First-principles data

With LDA (rigid bands), we obtain for H|Si1Ge1|H with 6×10¹² holes per cm² a bandgap Stark shift of -20 meV, a gate voltage of -0.670 V and a capacitive effective thickness of 1.77 nm.